| Formula | Symmetry | Case | Method | Remark | Result |
|---|---|---|---|---|---|
| 4H-SiC | P63mc | Cl on C's site next to Mg on Si's site, 4H polytype, charge 0, spin 1/2, on the hexagonal site of C and the quasi-cubic site of Si, about C1 symmetry, nucleus: C with 4 Si at 1.83 to 1.90 Å, 1.83 Å from the atom with the most spin, the lower in isotropic coupling's size of 2 such | r²SCAN on HSE06 geometries | in a test radical the isotropic part was over 25% off the all-electron value | isotropic ¹³C hyperfine coupling a 28.3 MHz; axial ¹³C hyperfine coupling b (A∥ = a + 2b) 2.24 MHz |
| cubic diamond (C) | - | pair made of substitutional Al and substitutional B (AlC–BC), charge +1, spin 1/2, about Cs symmetry, nucleus: C with 4 C at 1.53 to 1.55 Å, 2.37 Å from the atom with the most spin | PBEsol on HSE06 geometries | probably depends on the cell's size | isotropic ¹³C hyperfine coupling a 6.87 MHz; axial ¹³C hyperfine coupling b (A∥ = a + 2b) 3.58 MHz; net spin on the atom (in its Voronoi cell) 0.025 electrons |